Calculated properties

| Crystal | System | Theory | Remark | Fermi level above the amorphous InGa₃Zn₂O₈ VBM at which charge states +2 and +1 have equal formation energy [eV] | CTL (+2/+1) depth below the a-InGa₃Zn₂O₈ CBM [eV] | Fermi level above the amorphous Al₂O₃ VBM at which charge states +2 and +1 have equal formation energy [eV] | CTL (+2/+1) depth below the a-Al₂O₃ CBM [eV] |
|---|---|---|---|---|---|---|---|
| interstitial O near the a-Al₂O₃/a-InGa₃Zn₂O₈ interface | 0.2 Å inside a-InGa₃Zn₂O₈ from interface 1, coordinated by 1 O (q = +2) or by 2 Ga and 2 Zn (q = -2) | DFT-HSE06 | one site in one model; includes a wider rearrangement of the stack; this method missed its lab check | 1.16 | 1.70 | 0.90 | 4.54 |